DFT results

Q: What does HSE06 give for substitutional silicon on the carbon site in the vicinity of the polar-face 4H-SiC/SiO2 interface (interface 2: SiO2 on the (000-1) C-polar face of 4H-SiC, site 3.0 Å into the 4H-SiC, 4 Si neighbours) (remark: one site in one model; a metastable level; this method missed its lab check)?
A: The E_vert(-1 → -2) − EV in 4H-SiC is 3.52 eV, the Franck-Condon shift in the final state of the -1 → -2 charge transition is 0.51 eV, the E_vert(-2 → -1) − EV in 4H-SiC is 2.47 eV, the Franck-Condon shift in the final state of the -2 → -1 charge transition is 0.54 eV and the configuration-coordinate difference ΔQ between the -1 and -2 charge states is 2.2 amu^½ Å.